hexagonal AuHf4N2Sn (space group #187) by PBEsol → N(E) within ~0.4 eV of E_F 0.372 states/eV per atom
hexagonal AlAuNiZr (space group #187), Li replacing Ni (Li_Ni), site fraction 1/8 by HSE12s → N(E) within ~0.4 eV of E_F 0.361 states/eV per atom
cubic BiIrSc (space group #216), neutral Ar interstitial defect (Ar_i), 24-atom supercell by HSE06 → N(E) within ~0.4 eV of E_F 0.551 states/eV per atom
hexagonal BaCo2Ga9 (space group #191), neutral H interstitial defect (H_i), 24-atom supercell by r²SCAN+SOC → N(E) within ~0.4 eV of E_F 0.179 states/eV per atom
trigonal Al6RuSi2 (space group #157), neutral Al-on-Si antisite (Al_Si), 27-atom supercell by r²SCAN+SOC → N(E) within ~0.4 eV of E_F 0.298 states/eV per atom
tetragonal B2Nb3 (space group #127), Se replacing B (Se_B), site fraction 1/12 by HISS → N(E) within ~0.4 eV of E_F 0.220 states/eV per atom
tetragonal AuGeLa2 (space group #123) by r²SCAN-L → N(E) within ~0.4 eV of E_F 0.836 states/eV per atom
orthorhombic Fe3Ga3Mn2 (space group #47), neutral C interstitial defect (C_i), 32-atom supercell by r2SCAN → N(E) within ~0.4 eV of E_F 0.551 states/eV per atom, degree of spin polarisation around E_F -24.97 %, largest local spin magnetic moment μ_spin 3.247 μB
monoclinic La3Ru2Sn7 (space group #10), neutral La-site vacancy (V_La) (next to 4 Ru and 10 Sn), 24-atom supercell by PBEsol → N(E) within ~0.4 eV of E_F 0.613 states/eV per atom
tetragonal Sn4TaTi (space group #140), vanadium replacing Ta, site fraction 1/4 by rev-vdW-DF2 → N(E) within ~0.4 eV of E_F 0.710 states/eV per atom
tetragonal AuBaSc (space group #129), Zr replacing Sc (Zr_Sc), site fraction 1/8 by HSE12s → N(E) within ~0.4 eV of E_F 1.112 states/eV per atom
trigonal Cr2N6NbTi3 (space group #156), neutral O interstitial defect (O_i), 48-atom supercell by r2SCAN → N(E) within ~0.4 eV of E_F 0.336 states/eV per atom, degree of spin polarisation around E_F -3.28 %, M_tot per cell 20.62 μB, largest local spin magnetic moment μ_spin 2.438 μB
Sc12GaAl3 (space group P4/mmm), neutral Sc interstitial, 32-atom cell by r2SCAN → N(E) within ~0.4 eV of E_F 1.168 states/eV per atom
rhombohedral IrKLi6O6 (space group #166), neutral O-site vacancy (V_O), 28-atom supercell by PBEsol+SOC → N(E) within ~0.4 eV of E_F 0.321 states/eV per atom, M_tot per cell 1.679 μB, largest local spin magnetic moment μ_spin 0.817 μB, magnitude of the largest atomic orbital magnetic moment 0.457 μB
cubic CuNi4Ti (space group #216), Hf replacing Ti (Hf_Ti), site fraction 1/4 by optB86b-vdW → N(E) within ~0.4 eV of E_F 0.738 states/eV per atom
trigonal Al13Ba7 (space group #164) by HSE06 → N(E) within ~0.4 eV of E_F 0.373 states/eV per atom
tetragonal Al2Hf3In2Ti (space group #107) by r²SCAN+rVV10+SOC → N(E) within ~0.4 eV of E_F 0.634 states/eV per atom, ΔE_mix vs. P4/mmm Ti2InAl and P4/mmm Hf2InAl 4.860 meV per atom
rhombohedral CGeSi6 (space group #160), Ga replacing Ge (Ga_Ge), site fraction 1/4 by HISS → N(E) within ~0.4 eV of E_F 0.099 states/eV per atom
Y3Ru2Ni (space group P4/mmm) by PBEsol → N(E) within ~0.4 eV of E_F 0.538 states/eV per atom, isotropic shear modulus μ (Hill approximation) 48.95 GPa, aggregate Young's modulus Y (VRH) 128.3 GPa, elastic tensor component C11 207.7 GPa, elastic tensor component C12 65.58 GPa, elastic tensor component C13 70.03 GPa
monoclinic CoSiTi (space group #11) by vdW-DF2 → N(E) within ~0.4 eV of E_F 0.748 states/eV per atom
Sr3Zn11 (space group Immm), Ta substituting for Sr (17-fold site), 11.1% Ta by HISS → N(E) within ~0.4 eV of E_F 0.323 states/eV per atom
tetragonal N7Ti6Zr (space group #139), Cl replacing N (Cl_N) (site 1 of 4), dopant: Cl, 7.14% by r²SCAN+rVV10 → N(E) within ~0.4 eV of E_F 0.411 states/eV per atom
NiAs-type TeZr (space group #194) by r2SCAN → N(E) within ~0.4 eV of E_F 0.435 states/eV per atom, isotropic shear modulus μ (Hill approximation) 58.85 GPa, aggregate Young's modulus Y (VRH) 147.3 GPa, elastic tensor component C11 132.9 GPa, elastic tensor component C12 66.91 GPa, elastic tensor component C13 78.13 GPa
SrRuP2O8 (space group C2/m), As substituting for P, 1 in 6 by PBEsol → N(E) within ~0.4 eV of E_F 0.235 states/eV per atom, degree of spin polarisation around E_F -70.83 %, M_tot per cell 6 μB, largest local spin magnetic moment μ_spin 1.160 μB
TiAl7 (space group C2/m) by HSE06 → N(E) within ~0.4 eV of E_F 0.400 states/eV per atom
tetragonal Ag3Ba2MgZn4 (space group #115) by PBEsol → N(E) within ~0.4 eV of E_F 0.566 states/eV per atom
orthorhombic CoGa2 (space group #70) by PBEsol → N(E) within ~0.4 eV of E_F 0.713 states/eV per atom
tetragonal AlAuCu2S4 (space group #121), Cd replacing Al (Cd_Al), site fraction 1/4 by PBEsol → N(E) within ~0.4 eV of E_F 0.598 states/eV per atom
monoclinic Ag5Ga6Mg (space group #12), neutral Ga-site vacancy (V_Ga) (site 2 of 2), 36-atom supercell by r2SCAN → N(E) within ~0.4 eV of E_F 0.307 states/eV per atom
trigonal C2Hf5Ta (space group #156), N replacing C (N_C) (next to 3 Hf and 3 Ta), dopant: N, 12.5% by r2SCAN → N(E) within ~0.4 eV of E_F 0.707 states/eV per atom
1T-S2V (space group #164) by PBEsol → N(E) within ~0.4 eV of E_F 0.613 states/eV per atom, degree of spin polarisation around E_F 12.02 %, largest local spin magnetic moment μ_spin 0.716 μB
hexagonal IrTa3Zr2 (space group #194), neutral Ta-on-Ir antisite (Ta_Ir), 36-atom supercell by HISS (remark: doubtful: the average over energy may be far from the value at the Fermi level itself, and can even change the other way) → N(E) within ~0.4 eV of E_F 0.442 states/eV per atom